DFT results

Crystal  Space group  Case  Method  Remark  Result
RuNiGeSi  P2<sub>1</sub>, #4  -  PBEsol  doubtful: it includes the strain energy of another functional's geometry  formation energy per atom -0.50 eV per atom
Li2AlGaO4  C2221  -  r2SCAN  doubtful: it includes the strain energy of another functional's geometry  ΔH<sub>mix</sub> relative to LiAlO<sub>2</sub> (P41212) and LiGaO<sub>2</sub> (P41212) 3.398 meV/atom
SnZnS<sub>2</sub>  R3m, #160  sheet, N = 2 layers  rev-vdW-DF2  -  cleavage energy 0.30 J m⁻²
CoCuAl<sub>2</sub>(110) slab  P4/mmm, #123  film 8.1 angstroms in thickness  LDA  doubtful: it includes the strain energy of another functional's geometry  E<sub>surf</sub> 1.89 J m⁻²
Sb<sub>2</sub>Te<sub>2</sub>S  -  sheet  r2SCAN  -  conduction band minimum below the vacuum level 4.16 eV
fergusonite yttrium orthoniobate(010) slab  C2/c, #15  film 5.5 angstroms in thickness  PBE  -  E<sub>surf</sub> 0.99 J m⁻²
InGaAlP<sub>3</sub>(11-20) slab  P3m1, #156  film 4.0 angstroms in thickness  PBE  -  conduction band minimum below the vacuum level 3.54 eV
GaAlAsSb  R3m  neutral Al vacancy, 28-atom cell  PBEsol  -  calculated largest energy gap near the Fermi level 0.371 eV; calculated E<sub>gap</sub> (HOMO-LUMO) 0.000 eV